Simulation summary

amorphous HfO2 with 6.7 F per nm², reaction F* + Hf(NMe2)4 → NMe2* + HfF(NMe2)3 (Hf(NMe2)4 = tetrakis(dimethylamido)hafnium), 1.19 nm² cell | HSE06-D3(BJ)//r2SCAN+rVV10 (remark: not checked against measurements; one patch of a glass that a learned potential made; the slab has a lower form) | reaction energy (from the separated reactants to the adsorbed products) -2.42 eV | reaction energy (from the separated reactants to the separated products) -0.24 eV | desorption energy of the gaseous product 2.18 eV
methylated amorphous SiO2 (a model of SiOCH), with 2.8 Si-CH3 and 1.4 OH per nm², carrying the product of O-H* + Mo(C6H6)2 → O-Mo(C6H6)(C6H6·H)*, reaction Mo(C6H6)(C6H6·H)* + H2 → Mo(C6H6·H)(H2)* + C6H6 (with the co-reactant's H-H bond parted), 1.45 nm² supercell | rev-vdW-DF2//r2SCAN+rVV10 (remark: not checked against measurements; a lower path may exist; one patch of a glass that a learned potential made; the slab may have a lower form) | activation barrier (from the adsorbed state) 0.80 eV | transition-state energy (relative to the separated reactants) 0.73 eV
bare Ru(0001), triisobutylaluminium adsorbed on a full inhibitor layer of (dimethylamino)trimethylsilane (bound by SiMe3(NMe2) → SiC5H14N* + ½ H2; 1.9 per nm²), less one molecule per cell,, 1.57 nm² cell | r2SCAN+rVV10 | shortest distance from the molecule's Al to the surface's Ru 2.63 Å | height of the precursor's Al above the undisturbed layer's top heavy atom -2.4 Å
bare TiN(100), reaction RuCpEt(CO)2 → Ru(C5H5)Et(CO)* + CO* (RuCpEt(CO)2 = dicarbonyl(cyclopentadienyl)(ethyl)ruthenium) at a full inhibitor layer of butanethiol (bound by BuSH → C4H9S* + ½ H2; 5.6 per nm²), less one molecule per cell,, 1.78 nm² cell, gas at 10 Pa | transition-state theory on rev-vdW-DF2//r2SCAN+rVV10 (remark: not checked against measurements; a higher saddle may lie on the way; a spectator ligand has slipped on or left its metal; an unconfirmed saddle; its electronic state is in doubt; the inhibitors move aside, over an unknown barrier; the product can fall back, so it assumes a further step that takes 1 s; the reference layer relaxed to a lower form; with estimated vibrations) | log10 of the net rate per site in s⁻¹, ignoring competing reactions (150 °C) -40.3 | log10 of the net rate per site in s⁻¹, ignoring competing reactions (250 °C) -35.8 | log10 of the net rate per site in s⁻¹, ignoring competing reactions (350 °C) -32.6
bare W(110), dicarbonyl(methylcyclopentadienyl)(nitrosyl)molybdenum adsorbed on a full inhibitor layer of aniline (bound by aniline → C6H6N* + ½ H2; 2.7 per nm²), 1.48 nm² cell | r2SCAN+rVV10 | shortest distance from the molecule's H to an inhibitor's C 2.58 Å | height of the precursor's Mo above the undisturbed layer's top heavy atom 1.2 Å | net Bader charge of the adsorbed molecule -0.04 e